Computed values

Task: estimate the r2SCAN result for the Pd₃MnGe₂ (111) surface [Pnma].
Answer: surface formation energy 1.20 J/m^2

Task: estimate the r2SCAN result for the (110) surface of NiZnGa [P42/mmc] (no spin).
Answer: surface formation energy 1.50 J/m^2

Task: estimate the r2SCAN result for CoTi₄N₂ [Cmcm].
Answer: E_f -1.29 eV atom⁻¹

Task: estimate the r2SCAN+rVV10 result for Mo₂RuTe₄ [P1].
Answer: net spin moment 0.00 Bohr magnetons per atom

Task: estimate the r2SCAN result for InNiY [P6̄2m].
Answer: net spin moment 0.00 Bohr magnetons per atom

Task: estimate the r2SCANh result for Sn₁₁ZnBa₄O₁₆ [Pm].
Answer: calculated band gap 2.48 eV

Q: What does RPA, on RPBE's structures give for the ZrScN₂ (110) surface [P4/mmm] (sites: 2)?
A: The CO adsorption energy E_ads calculated within the random-phase approximation (RPA) is -0.36 eV.

Q: What does G0W0@r2SCAN give for ZrNF (zirconium nitride fluoride) [P2₁/c]?
A: The calculated difference between the direct and fundamental G0W0 band gaps without excitonic effects is 0.47 eV.